Calculated properties

PbTaS2 (P63/mmc, hexagonal), DFT-r2SCAN optimised crystal structure / PBEsol / mean Fermi velocity 8.67 ×10⁵ m/s
LuPtAl (Pnma, orthorhombic), r2SCAN-relaxed structure, b < a < c / r²SCAN / mean Fermi velocity 5.79 ×10⁵ m/s
Y4RuCd (F-43m, cubic), DFT-r2SCAN optimised crystal structure / r²SCAN / mean Fermi velocity 1.21 ×10⁵ m/s
NbPtGe (Pnma, orthorhombic), r2SCAN-relaxed structure, b < a < c / PBEsol / mean Fermi velocity 2.84 ×10⁵ m/s